DFT results

formula	symmetry	system	theory	result
vanadium nitride	P-6m2	nitrogen-site osmium	r²SCAN	Bader charge on Os -0.66 e; local magnetic moment on Os 0.04 μB; relaxation volume 17.1 Å3; shortest osmium-vanadium distance 2.17 Å; shortest osmium-nitrogen distance 2.23 Å
zirconium carbide	Fm-3m	zirconium-site osmium	r²SCAN	Bader charge on Os 0.77 e; local magnetic moment on Os 0.41 μB; relaxation volume -8.1 Å3; shortest osmium-carbon distance 2.29 Å
TiAlN2	I41/amd	interstitial Os, an ordered alloy	r²SCAN	Bader charge on Os -0.79 e; local magnetic moment on Os 0.01 μB; relaxation volume 28.4 Å3; shortest osmium-nitrogen distance 1.93 Å; shortest osmium-aluminum distance 2.16 Å; shortest osmium-titanium distance 2.34 Å